Calculated properties

At the ωB97X-D3(BJ) level, the reactant complex of the gas-phase oxidative addition Rh(acac)(cod) + HI → RhH(acac)(cod)I (singlet; acac: acetylacetonate, cod: 1,5-cyclooctadiene) shows a I-H distance (bond that the reaction breaks) of 1.68 Å, a I-H Mayer bond order (bond that the reaction breaks) of 0.81, a Rh-I distance (bond that the reaction forms) of 3.60 Å, a Rh-I Mayer bond order (bond that the reaction forms) of 0.16, a Rh-H distance (bond that the reaction forms) of 1.95 Å and a Rh-H Mayer bond order (bond that the reaction forms) of 0.14.

According to ωB97X-D3(BJ), the bimolecular oxidative-addition reaction between Mo(CO)5(g) and HI(g) producing MoHI(CO)5(g) has a I-H distance (broken bond, in the product) of 4.27 Å, a I-H Mayer bond order (broken bond, in the product) of 0.00, a Mo-I distance (new bond in the product) of 2.77 Å, a Mo-I Mayer bond order (new bond in the product) of 1.00, a Mo-H distance (new bond in the product) of 1.69 Å and a Mo-H Mayer bond order (new bond in the product) of 0.70.

According to ωB97X-D3(BJ), the gas-phase oxidative addition Ir(acac) + HI → IrH(acac)I (acac: acetylacetonate) has a I-H distance (broken bond, in the product) of 2.99 Å, a I-H Mayer bond order (broken bond, in the product) of 0.04, a Ir-I distance (new bond in the product) of 2.54 Å, a Ir-I Mayer bond order (new bond in the product) of 1.03, a Ir-H distance (new bond in the product) of 1.53 Å and a Ir-H Mayer bond order (new bond in the product) of 0.98.

At the ωB97X-D3(BJ) level, the gas-phase oxidative addition RhCl(PF3) + HI → RhHClI(PF3) shows a I-H distance (broken bond, in the product) of 3.00 Å, a I-H Mayer bond order (broken bond, in the product) of 0.00, a Rh-I distance (new bond in the product) of 2.55 Å, a Rh-I Mayer bond order (new bond in the product) of 1.00, a Rh-H distance (new bond in the product) of 1.50 Å and a Rh-H Mayer bond order (new bond in the product) of 0.91.

According to ωB97X-D3(BJ), the reactant complex of the gas-phase oxidative addition Ru(cymene) + HI → RuH(cymene)I (triplet; cymene: p-cymene) has a I-H distance (bond that the reaction breaks) of 1.62 Å, a I-H Mayer bond order (bond that the reaction breaks) of 0.93, a Ru-I distance (bond that the reaction forms) of 2.62 Å, a Ru-I Mayer bond order (bond that the reaction forms) of 0.59, a Ru-H distance (bond that the reaction forms) of 3.53 Å and a Ru-H Mayer bond order (bond that the reaction forms) of 0.03.

According to ωB97X-D3(BJ), the gas-phase oxidative addition Ru(chd)(CO)2 + HI → RuH(chd)I(CO)2 (chd: 1,3-cyclohexadiene) (remark: a species has a lower, rearranged form; the path may end in a higher isomer of the product) has a I-H distance (broken bond, in the product) of 4.20 Å, a I-H Mayer bond order (broken bond, in the product) of 0.02, a Ru-I distance (new bond in the product) of 2.73 Å, a Ru-I Mayer bond order (new bond in the product) of 0.82, a Ru-H distance (new bond in the product) of 1.58 Å and a Ru-H Mayer bond order (new bond in the product) of 0.78.

At the ωB97X-D3(BJ) level, the gas-phase oxidative addition RhCp(CO) + HI → RhHCpI(CO) shows a I-H distance (broken bond, in the product) of 2.84 Å, a I-H Mayer bond order (broken bond, in the product) of 0.03, a Rh-I distance (new bond in the product) of 2.60 Å, a Rh-I Mayer bond order (new bond in the product) of 0.91, a Rh-H distance (new bond in the product) of 1.54 Å and a Rh-H Mayer bond order (new bond in the product) of 0.85.

According to ωB97X-D3(BJ), the gas-phase oxidative addition Ir(EtCp) + HI → IrH(EtCp)I has a I-H distance (broken bond, in the product) of 2.94 Å, a I-H Mayer bond order (broken bond, in the product) of 0.00, a Ir-I distance (new bond in the product) of 2.55 Å, a Ir-I Mayer bond order (new bond in the product) of 0.97, a Ir-H distance (new bond in the product) of 1.60 Å and a Ir-H Mayer bond order (new bond in the product) of 0.93.

At the ωB97X-D3(BJ) level, the gas-phase oxidative addition Ru(C2H5)Cp(CO) + HI → RuH(C2H5)CpI(CO) (remark: a species has a lower, rearranged form) shows a I-H distance (broken bond, in the product) of 2.55 Å, a I-H Mayer bond order (broken bond, in the product) of 0.04, a Ru-I distance (new bond in the product) of 2.66 Å, a Ru-I Mayer bond order (new bond in the product) of 0.90, a Ru-H distance (new bond in the product) of 1.57 Å and a Ru-H Mayer bond order (new bond in the product) of 0.75.

At the ωB97X-D3(BJ) level, the transition state of the gas-phase oxidative addition Ru(C2H5)Cp(CO) + HI → RuH(C2H5)CpI(CO) (singlet path) shows a I-H distance (breaking bond) of 1.62 Å, a I-H Mayer bond order (breaking bond) of 0.89, a Ru-I distance (forming bond) of 2.75 Å, a Ru-I Mayer bond order (forming bond) of 0.53, a Ru-H distance (forming bond) of 2.48 Å and a Ru-H Mayer bond order (forming bond) of 0.07.

At the ωB97X-D3(BJ) level, the bimolecular oxidative-addition reaction between PtCl2(CO)(g) and HI(g) producing PtHCl2I(CO)(g) (remark: a species has a lower, rearranged form) shows a I-H distance (broken bond, in the product) of 2.79 Å, a I-H Mayer bond order (broken bond, in the product) of 0.12, a Pt-I distance (new bond in the product) of 2.53 Å, a Pt-I Mayer bond order (new bond in the product) of 0.88, a Pt-H distance (new bond in the product) of 1.51 Å and a Pt-H Mayer bond order (new bond in the product) of 0.88.

According to ωB97X-D3(BJ), the transition state for gas-phase oxidative addition of HI to Ni(PF3)3 to give NiHI(PF3)3 (singlet path, step 2 of 2) has a I-H distance (bond that the reaction breaks) of 2.04 Å, a I-H Mayer bond order (bond that the reaction breaks) of 0.31, a Ni-I distance (bond that the reaction forms) of 2.51 Å, a Ni-I Mayer bond order (bond that the reaction forms) of 0.77, a Ni-H distance (bond that the reaction forms) of 1.49 Å and a Ni-H Mayer bond order (bond that the reaction forms) of 0.55.

According to ωB97X-D3(BJ), the transition state of the gas-phase oxidative addition Ir(acac)(CO)2 + HI → IrH(acac)I(CO)2 (singlet path; acac: acetylacetonate) has a I-H distance (breaking bond) of 1.95 Å, a I-H Mayer bond order (breaking bond) of 0.47, a Ir-I distance (forming bond) of 2.96 Å, a Ir-I Mayer bond order (forming bond) of 0.42, a Ir-H distance (forming bond) of 1.64 Å and a Ir-H Mayer bond order (forming bond) of 0.53.

At the ωB97X-D3(BJ) level, the transition state for gas-phase oxidative addition of HI to CuCl to give CuHClI (triplet path) shows a I-H distance (breaking bond) of 1.65 Å, a I-H Mayer bond order (breaking bond) of 0.84, a Cu-I distance (forming bond) of 2.82 Å, a Cu-I Mayer bond order (forming bond) of 0.41, a Cu-H distance (forming bond) of 2.23 Å and a Cu-H Mayer bond order (forming bond) of 0.16.

According to ωB97X-D3(BJ), the transition state of the gas-phase oxidative addition Ru(PhEt) + HI → RuH(PhEt)I (triplet path; PhEt: ethylbenzene) has a I-H distance (breaking bond) of 1.63 Å, a I-H Mayer bond order (breaking bond) of 0.90, a Ru-I distance (forming bond) of 2.67 Å, a Ru-I Mayer bond order (forming bond) of 0.51, a Ru-H distance (forming bond) of 2.61 Å and a Ru-H Mayer bond order (forming bond) of 0.08.

At the ωB97X-D3(BJ) level, the reactant-side complex (gas-phase oxidative addition, CuCl + HI → CuHClI) (singlet) shows a I-H distance (bond that the reaction breaks) of 1.61 Å, a I-H Mayer bond order (bond that the reaction breaks) of 0.96, a Cu-I distance (bond that the reaction forms) of 2.46 Å, a Cu-I Mayer bond order (bond that the reaction forms) of 0.63, a Cu-H distance (bond that the reaction forms) of 3.09 Å and a Cu-H Mayer bond order (bond that the reaction forms) of 0.00.